{"compound": "HCO(ads) on Mo₃Si(110) with Si termination and a precoverage of 17.7 Si/nm²", "system": "1.35 nm² of surface per periodic cell", "method": "r2SCAN+rVV10//rev-vdW-DF2", "remark": "the same calculation in rev-vdW-DF2 missed its lab check on clean surfaces; the surface itself rearranges; the search may have missed a lower arrangement of the layer", "E_form (ref. CH₄(g), H₂O(g), H₂(g)) [eV]": 1.32, "change in E_ads with respect to the pristine surface (positive = less strongly bound) [eV]": -0.48}
{"compound": "interstitial O near the orthorhombic Hf₀.₅Zr₀.₅O₂(100)/amorphous Al₂O₃ interface", "system": "0.6 Å into the orthorhombic Hf0.5Zr0.5O2 from interface 1, bonded to 1 Hf + 1 O + 1 Zr at charge 0, bonded to 2 Al + 1 Hf + 1 Zr at charge -2, Fermi level at the VBM of orthorhombic Hf0.5Zr0.5O2, against O2 molecules", "method": "HSE06", "remark": "one site in one model; not checked against measurements", "ΔHf (q = 0) [eV]": 1.11}
{"compound": "interstitial O defect in the near-interface region of a SiO₂/4H-SiC(11̄00) stack", "system": "1.8 Å into the 4H-SiC from interface 2, bonded to 1 C + 1 Si at charge +2, bonded to 3 Si at charge -2, Fermi level at the VBM of 4H-SiC, against O2 molecules", "method": "r2SCAN", "remark": "one site in one model; includes a wider rearrangement of the stack; the defect moves or rebonds away from this site; not checked against measurements", "ΔHf (q = 0) [eV]": -1.47}
{"compound": "SiCl₂N(CH₃)₂/Mo₅Si₃(110) (Si-terminated)", "method": "rev-vdW-DF2", "remark": "this method missed its lab check", "formation energy, gas references CH₄, NH₃, SiH₄, HCl and H₂ [eV]": -1.70}
{"compound": "NiCl* on Ni/Si-terminated NiSi(111) precovered with 6.9 Cl*/nm²", "system": "1.16 nm² of surface per periodic cell", "method": "RPBE//rev-vdW-DF2", "remark": "the same calculation in rev-vdW-DF2 missed its lab check on clean surfaces; the layer rearranges into a higher form than its reference, and a lower one may exist", "ΔEf (vs. Ni(s), HCl(g), H₂(g)) [eV]": -0.36, "change in E_ads with respect to the pristine surface (positive = less strongly bound) [eV]": 1.25}
{"compound": "V_O defect in the interface region of a-Al₂O₃ on a-SiO₂", "system": "3.2 Å from interface 2 on the amorphous Al₂O₃ side, bonded to 3 Al atoms, EF at the valence-band top of amorphous Al₂O₃, relative to molecular O₂", "method": "HISS", "remark": "one site in one model; not converged with the cell's size; an unsure charge correction; a lower structure may be missing; not checked against measurements", "ΔHf (q = +2) [eV]": -2.05}
{"compound": "Ge on Si's site near the interface of SiO2 on Si0.5Ge0.5(001) strained to Si", "system": "3.0 Å into the amorphous SiO2 from interface 1, at a site bonded to 4 O, Fermi level at the VBM of Si0.5Ge0.5, against Ge and Si", "method": "r2SCAN", "remark": "one site in one model; not checked against measurements", "ΔHf (q = 0) [eV]": 3.84}
{"compound": "an As vacancy near the interface of Al2O3 on In-terminated InAs(001)", "system": "2.0 Å into the InAs from interface 1, the upper cation-terminated (001) face of InAs against Al2O3, at a site bonded to 4 In, Fermi level at the VBM of InAs, against grey As", "method": "HSE06", "remark": "one site in one model; includes a wider rearrangement of the stack; the defect moves or rebonds away from this site; a charge may be bound only by the small cell; not checked against measurements", "ΔHf (q = 0) [eV]": 1.86}
{"compound": "CH3C(CH)O adsorbed on Ir(100)", "method": "optB88-vdW//rev-vdW-DF2", "remark": "the same calculation in rev-vdW-DF2 missed its lab check", "E_form (ref. CH₄(g), H₂O(g), H₂(g)) [eV]": 1.81}
{"compound": "F_O in amorphous In-Ga-Zn-O (In:Ga:Zn = 5:1:3)", "system": "originally fourfold-coordinated O site, 1.99 Å to Zn, 2.08 Å to In, 2.12 Å to Zn, 2.19 Å to In, Fermi level at the bottom of the conduction band, ½F₂ and ½O₂ as references", "method": "HISS", "remark": "a learned potential made the glass; not checked against measurements; one site in one model; may include the glass's own relaxation", "charged-state formation energy (q = +1) [eV]": -0.86}
{"compound": "Hf_Si substitutional defect near the interface of Hf₀.₅Zr₀.₅O₂(100) in its orthorhombic phase on amorphous SiO₂", "system": "1.2 Å into the amorphous SiO2 from interface 2, at a site bonded to 4 O, Fermi level at the VBM of orthorhombic Hf0.5Zr0.5O2, against hcp Hf and Si", "method": "HSE06", "remark": "one site in one model; its rebonding leaves an atom further out short of a bond; a hybrid's energy for a metal is a doubtful reference; not checked against measurements", "ΔHf (q = +2) [eV]": -4.01, "ΔHf (q = +1) [eV]": -2.57}
{"compound": "Al(CH₃)₃F on Pt(111)", "method": "optB88-vdW//rev-vdW-DF2", "remark": "the same calculation in rev-vdW-DF2 missed its lab check; a bond is so stretched that an adsorbate may be little more than its pieces", "formation energy relative to Al(s), CH₄(g), HF(g) and H₂(g) [eV]": -1.81}